First-principles data

formula  space group  system  functional  remark  result  measured
TaNb3N4O4  C2  -  PBEsol  -  calculated E_gap 1.10 eV  -
Co-Pd-Ni compound CoPdNi5  R3m  -  vdW-DF-C09  -  DOS within ~0.2 eV of EF 1.460 states/eV per atom; degree of spin polarisation around EF -74.83 %; max. atomic spin moment ms 1.627 μ_B  -
Y2GeCl2  R-3m  -  HSE06+D3  -  calculated E_gap 0.57 eV  -
Ru3Rh2Co7  P3m1  -  MACE-MPA-0 (machine-learned potential)  -  single-crystal elastic constant C44 93.45 GPa; Poisson's ratio (Voigt–Reuss–Hill average) 0.280  -
Mo-Pd compound MoPd7  I4/mmm  (100) surface, slab thickness = 9.7 Å  SevenNet-l3i5 (machine-learned potential)  -  surface energy 1.33 J/m^2  -
B3PAsSb  Cm  -  HSE06  -  calculated E_gap 1.28 eV  -
potassium iron silver fluoride KFeAgF6  C2  (100) surface, slab thickness = 8.8 Å  optB88-vdW  -  electron affinity 6.93 eV  -
Ir-Co-Ag compound IrCo2Ag  R-3m  -  PBEsol  -  cell volume per atom 13.1 Å^3/atom  -
Ta-Nb compound Ta7Nb  I4/mmm  Zr_{Ta} (site 1 of 3), doped with 3.57% zirconium  TM  -  DOS within ~0.4 eV of EF 1.368 states/eV per atom  -
copper bismuth indium selenide Cu2BiInSe4  I-42m  neutral Cu_{In}, 32-atom host supercell  r2SCAN  -  mean radial shift ⟨Δr⟩ of the defect's first neighbours (negative if inward) -0.190 Å; largest atomic shift in the host crystal 0.192 Å  -
LiTiNO  Pmmn  neutral Li-on-Ti antisite, 32-atom cell  PBEsol  doubtful  cell spin magnetic moment 0.300 μ_B; max. atomic spin moment ms 0.043 μ_B  -
rock-salt scandium monosulfide  -  O_{S}, site fraction 1/16  LDA  doubtful: it includes the strain energy of another functional's geometry  energy of substitution -1.41 eV  -
Co3SiGe3  Cm  -  PBEsol  -  cell volume per atom 13.3 Å^3/atom  -
La-Pd-Al compound La2PdAl6  -  (10-10)-oriented film, roughly 10 angstroms thick, using the ordered phase's crystallographic axes, outermost aluminum atoms replaced by gallium  r2SCAN  -  DOS within ~0.2 eV of EF 0.421 states/eV per atom  -
Ga5AlN2P4  Cm  C_{N} (site 1 of 2), site fraction 1/6  r2SCAN  -  a-axis lattice constant 13.63 Å; b-axis length 3.587 Å; unit-cell edge length c 8.662 Å; ⟨d⟩ from the doped site to its 4 NNs 2.013 Å; relative change in mean atomic volume 0.161 %  -
Ga3Al4PAs6  Cm  Ge_{Ga} (next to 2 As and 2 P), site fraction 1/6  MACE-MPA-0 (machine-learned potential)  -  energy of substitution 1.04 eV  -
MoSi2C3  P63mc  -  PBEsol+DMFT  -  largest long-lived d-shell local moment in the paramagnetic state 0.135 μ_B; largest instantaneous d-shell moment m_inst 1.745 μ_B  -
Pd-Ag compound Pd5Ag2  C2/c  (100) surface, slab thickness = 12.3 Å  r2SCAN+rVV10  -  surface energy 2.11 J/m^2  -
FePt2Zn  P4/mmm  Cr substituting for Fe, 1 in 8  r2SCAN  -  a-axis lattice constant 2.803 Å; unit-cell edge length c 7.174 Å; ⟨d⟩ from the doped site to its 12 NNs 2.735 Å; relative change in mean atomic volume 0.455 %  -
GeI2 (germanium diiodide)  P-3m1  -  TASK  -  calculated E_gap 2.78 eV  -
Ti-Ni-Sn compound Ti2Ni2Sn  P42/mnm  -  MACE-MPA-0 (machine-learned potential)  -  cell volume per atom 14.9 Å^3/atom  -
HfGaF5  C2/c  Ti substituting for Hf, 1 in 4  PBEsol  -  a-axis lattice constant 9.368 Å; b-axis length 7.527 Å; unit-cell edge length c 7.913 Å; ⟨d⟩ from the doped site to its 6 NNs 1.883 Å; relative change in mean atomic volume -2.461 %  -
La-Rh-Al compound LaRhAl11  P-1  neutral V_{Al} (next to 10 Al), vs. pure elements, 26 atoms/cell  MACE-MPA-0 (machine-learned potential)  -  formation enthalpy 0.28 eV  -
Mg-Y-Sc-Zn compound MgYSc2Zn4  R-3m  (10-10) surface, slab thickness = 6.8 Å  SG4  -  DOS within ~0.2 eV of EF 0.878 states/eV per atom  -
CsBiSSe  R3m  -  r2SCAN  -  cell volume per atom 32.5 Å^3/atom  -
Cd5S3Te2  R3m  (11-20) surface, slab thickness = 4.3 Å  HSE06  -  ionization energy 6.22 eV  -
Nb-W-Mo compound Nb4WMo3  P4/mmm  -  r2SCAN  -  a-axis lattice constant 3.221 Å; unit-cell edge length c 12.89 Å  -
U-Ir-In compound U2Ir2In  P4/mbm  -  PBEsol  -  net magnetization 0.18 μB/atom  -
bismuth rhodium fluoride BiRhF6  R-3  Si_{Bi}, site fraction 1/4  PBEsol  -  cell spin magnetic moment 1 μ_B; max. atomic spin moment ms 0.238 μ_B  -
BaOsF6  R-3m  (11-20) surface, 11.3 Å film  HISS  -  net magnetization 0.25 μB/atom  -
VCr5  Cmmm  (010) surface, 6.0 Å film  PBEsol  -  DOS within ~0.2 eV of EF 1.239 states/eV per atom  -
Au-Al compound Au2Al  Pnma  -  LDA  doubtful: it includes the strain energy of another functional's geometry  heat of formation -0.38 eV per atom  Au2Al (γ): formation enthalpy = -104.7 kJ/mol